Calculated properties

With DD-PBE0 on HSE06 geometries, we obtain for the manganese–fluorine complex (Mn_Ga–Fᵢ) in wurtzite GaN (charge 0, spin 3/2, about Cs symmetry, nucleus: N with 3 Ga at 1.93 to 2.05 Å and 1 Mn at 1.97 Å, 1.97 Å from the atom with the most spin, mean of 2 alike) a ¹⁴N isotropic hyperfine coupling constant of -1.51 MHz, a nitrogen-14 anisotropic hyperfine parameter (A∥ − a)/2 of -2.59 MHz, a ¹⁴N NQCC of 1.88 MHz and a net spin within the atom's Voronoi cell of -0.114 electrons.